HfMoSi [Pnma], (010) surface, 6.9 Å film | DFT (PBE) | electronic density of states near the Fermi level (within about 0.2 eV): 0.576 states/eV per atom
(110) RuCoNiAl surface [F-43m, #216], 6.1 Å thin film | DFT (r2SCAN) | electronic density of states near the Fermi level (within about 0.2 eV): 0.752 states/eV per atom | spin polarization P close to the Fermi level: -45.18 % | highest spin magnetic moment among all atomic sites: 1.760 μB
(110) BeFeNi2 surface [P4/mmm, #123], 5.4 Å thin film | DFT (PBE) | electronic density of states near the Fermi level (within about 0.2 eV): 0.715 states/eV per atom | spin polarization P close to the Fermi level: -45.51 % | highest spin magnetic moment among all atomic sites: 3.051 μB
NaMoO2 [R-3m] | DFT (PBEsol) | electronic density of states near the Fermi level (within about 0.2 eV): 0.263 states/eV per atom | mean Fermi speed: 6.328 10⁵ m/s